Calculated properties

With rev-vdW-DF2, we obtain for NaHS (P21/m) a magnetic moment per atom of 0.00 μ_B/atom.